{"formula": "calcium fluoride CaF2", "sg": "Fm-3m", "case": "(111) facet, 9.2 Å thick film", "xc": "PET-MAD-S 1.6 (machine-learned potential)", "surface energy [J/m²]": 0.50, "observed": "surface energy 0.45 J/m² (single crystal, (111) face, low temperature, cleavage)"}
{"formula": "(110) B2 CoAl surface", "case": "6.0 Å thick film", "xc": "vdW-DF-cx", "remark": "doubtful: it includes the strain energy of another functional's geometry", "surface energy [J/m²]": 2.60}
{"formula": "silver tin phosphide Ag3SnP7", "sg": "P21/m", "case": "(010) facet, 16.5 Å thick film", "xc": "DFT-LDA", "remark": "doubtful: it includes the strain energy of another functional's geometry", "surface energy [J/m²]": 1.12}
{"formula": "(100) epsilon-Ag3Sn surface", "case": "7.2 Å thick film", "xc": "DFT-LDA", "surface energy [J/m²]": 0.91}
{"formula": "(100) ordered Ga0.6Al0.4Sb surface", "sg": "Imm2", "case": "4.3 Å thick film", "xc": "r2SCAN meta-GGA", "surface energy [J/m²]": 0.50}
{"formula": "(001) MnP-type NiSi surface", "case": "11.2 Å thick film", "xc": "DFT (PBE)", "surface energy [J/m²]": 1.87}
{"formula": "InGaP2", "sg": "R-3m", "case": "(11-20) surface, 5.6 Å film", "xc": "SevenNet-0 (machine-learned potential)", "surface energy [J/m²]": 0.65}
{"formula": "MnCo", "sg": "P-6m2", "case": "(11-20) surface, 3.7 Å film", "xc": "WC", "remark": "doubtful", "surface energy [J/m²]": 4.03}
{"formula": "(110) c-BP surface", "case": "9.6 Å thick film", "xc": "DFT (PBE)", "surface energy [J/m²]": 1.94}
{"formula": "(11-20) ordered In0.75Al0.25P surface", "sg": "P3m1", "case": "8.1 Å thick film", "xc": "DFT (PBEsol)", "surface energy [J/m²]": 0.63}
{"formula": "FeCoNi intermetallic", "sg": "P3m1", "case": "(11-20) facet, 6.1 Å thick film", "xc": "EAM (force field)", "surface energy [J/m²]": 2.03}
{"formula": "GdSb", "sg": "Fm-3m", "case": "(001) surface, 15.3 Å film", "xc": "DFT (PBE)", "remark": "doubtful: it includes the strain energy of another functional's geometry", "surface energy [J/m²]": 0.52}
{"formula": "potassium antimonide KSb2", "sg": "C2/m", "case": "(010) facet, 6.3 Å thick film", "xc": "r2SCAN meta-GGA", "surface energy [J/m²]": 0.34}
{"formula": "(0001) In surface", "sg": "P63/mmc", "case": "8.3 Å thick film", "xc": "PET-OMAD-S (machine-learned potential)", "surface energy [J/m²]": 0.36, "observed": "In (I4/mmm): mean surface energy 0.63 J/m² (generally measured just below melting point)"}
{"formula": "(11-20) ordered Rb0.5K0.5Cl surface", "sg": "R-3m", "case": "6.8 Å thick film", "xc": "PET-OMat-S+D3(BJ) (machine-learned potential)", "surface energy [J/m²]": 0.34}
{"formula": "indium gallium phosphide In2GaP3", "sg": "Imm2", "case": "(010) facet, 6.1 Å thick film", "xc": "DFT (PBEsol)", "surface energy [J/m²]": 0.79}